Within Boltzmann equation in the hybrid HSE06, Ni(BrO₃)₂ (space group P2₁) (temperature: 300) is found to have a HSE06-BTE average phonon linewidth normalized by frequency at room temperature of 6.00 % and a wave-like tunneling fraction of κL at room temperature from the Boltzmann transport equation with HSE06 of 33.00 %.
the SiO₂(1 0 0) surface (space group Cc) was studied in r2SCAN, where its E_surf equals 1.86 J/m². In experiments on SiO2 (amorphous), the mean surface energy is 0.259 J/m² (296 K, surface in air, HF solution calorimetry).